{"formula": "wurtzite GaN", "sg": "P63mc", "case": "Li on Ga's site next to Sc on Ga's site, charge -2", "xc": "r2SCAN", "remark": "such values missed their lab check, which had only other elements", "initial-state contribution to the Ga 2p XPS binding-energy shift from the pristine crystal, averaged over 2 atoms 2.8 Å from the defect centre [eV]": -0.94, "Ga 2p binding energy shift relative to defect-free bulk in the initial-state approximation (single atom 3.9 Å from the defect centre) [eV]": -0.82, "initial-state contribution to the Ga 2p XPS binding-energy shift from the pristine crystal, averaged over 2 atoms 4.1 Å from the defect centre [eV]": -0.92, "initial-state contribution to the Ga 2p XPS binding-energy shift from the pristine crystal, averaged over 2 atoms 4.5 Å from the defect centre [eV]": -0.91}
{"formula": "CuAu-I ordered InGaAs₂", "case": "(Si_Ga + v_As) complex, net charge 0 e, In/Ga ordering on alternate (001) planes, unlike the near-random real alloy", "xc": "r2SCAN", "remark": "such values missed their lab check, which had only other elements; one k-point can split like atoms by about 0.3 eV", "Ga 2p binding energy shift relative to defect-free bulk in the initial-state approximation (single atom 6.0 Å from the defect centre) [eV]": -0.16}
{"formula": "zinc-blende GaSb", "sg": "F4̄3m, No. 216", "case": "(v_Ga + v_Sb) complex, defect charge of -2", "xc": "r2SCAN", "remark": "such values missed their lab check, which had only other elements; one k-point can split like atoms by about 0.3 eV", "initial-state contribution to the Ga 2p XPS binding-energy shift from the pristine crystal, averaged over 2 atoms 2.9 Å from the defect centre [eV]": 0.04, "initial-state contribution to the Sb 3d XPS binding-energy shift from the pristine crystal, averaged over 3 atoms 3.0 Å from the defect centre [eV]": -0.92, "Ga 2p binding energy shift relative to defect-free bulk in the initial-state approximation (single atom 3.8 Å from the defect centre) [eV]": 0.38, "initial-state contribution to the Sb 3d XPS binding-energy shift from the pristine crystal, averaged over 2 atoms 4.2 Å from the defect centre [eV]": -0.33, "initial-state contribution to the Ga 2p XPS binding-energy shift from the pristine crystal, averaged over 4 atoms 4.4 Å from the defect centre [eV]": -0.55, "initial-state contribution to the Ga 2p XPS binding-energy shift from the pristine crystal, averaged over 2 atoms 4.5 Å from the defect centre [eV]": -0.45}
{"formula": "β-Ga₂O₃", "case": "(Li_Ga + v_O) complex, q = -2, sites: O (3 Ga at 1.84–1.94 Å) and Ga (6 O at 1.94–2.07 Å)", "xc": "r2SCAN", "remark": "such values missed their lab check, which had only other elements", "initial-state contribution to the Ga 2p XPS binding-energy shift from the pristine crystal, averaged over 2 atoms 2.4 Å from the defect centre [eV]": -0.56, "initial-state contribution to the Ga 2p XPS binding-energy shift from the pristine crystal, averaged over 2 atoms 3.1 Å from the defect centre [eV]": -0.93, "Ga 2p binding energy shift relative to defect-free bulk in the initial-state approximation (single atom 3.2 Å from the defect centre) [eV]": -0.84, "Ga 2p binding energy shift relative to defect-free bulk in the initial-state approximation (single atom 3.7 Å from the defect centre) [eV]": -0.83}